Crystal	System	Theory	Remark	Segregation energy from the same defect in bulk TiSi2 (negative if bound) [eV]
diffusion of the pair of substitutional S and a vacancy on Si sites along the coincidence interface of C54 TiSi2(001) with Ru(0001)	matched at 1:3 surface cells, rotated by 29.9°, Ru strained by 2% and 1.4%, with a the shortest axis and c the longest	RPBE	the same calculation in r2SCAN missed its lab check; an idealized interface	-0.28
diffusion of the pair of substitutional B and a vacancy on Si sites along the (113) twin boundary in C54 TiSi2	a < b < c	DFT-r2SCAN	not checked against measurements	-2.93
diffusion of the Si vacancy along the coincidence interface of C54 TiSi2(001) with N-terminated TiN(111)	surface unit cell ratio 7:19, rotation angle 4.2°, TiN strain -3.1% and -3.6%, axis convention a < b < c	DFT-PBEsol	the same calculation in r2SCAN missed its lab check; an idealized interface	-3.08
diffusion of the interstitial N along the coincidence interface of C54 TiSi2(001) with Ta-terminated WC-type TaN(0001)	surface unit cell ratio 7:19, rotation angle 4.2°, TaN strain -1.2% and -1.8%, axis convention a < b < c	RPBE	the same calculation in r2SCAN missed its lab check; an idealized interface; not relaxed in its magnetic state	-2.18